Computed values

a-HfO2 with an OH site density of 6.7 sites/nm², reaction CoCp(CO)2 → Co(C5H5)(CO)* + CO (CoCp(CO)2 = dicarbonyl(cyclopentadienyl)cobalt), 1.19 nm² slab cell, gas phase at 10 Pa / transition-state theory on optB88-vdW//r2SCAN+rVV10 (remark: not checked against measurements; one patch of a glass that a learned potential made; other bonds change too) / Arrhenius activation energy of the gaseous product's desorption step, 250 °C 0.20 eV / log10 of the rate coefficient for desorption of the gaseous product in s⁻¹ at 250 °C 12.7
amorphous WO3 with 4.1 OH per nm² (a model of tungsten's native oxide), carrying the product of MoO2(acac)2 → MoO2(acac)* + acac*, reaction MoO2(acac)* + H2 → MoHO2* + Hacac, 1.46 nm² slab cell, gas phase at 10 Pa / transition-state theory on r2SCAN+rVV10 (remark: not checked against measurements; a structure isn't fully relaxed; one patch of a glass that a learned potential made; the precursor's own reaction is doubtful) / Arrhenius activation energy of the gaseous product's desorption step, 250 °C 0.55 eV / lg(A/s⁻¹), desorption of the gaseous product, T = 250 °C 18.3 / log10 of the rate coefficient for desorption of the gaseous product in s⁻¹ at 250 °C 13.0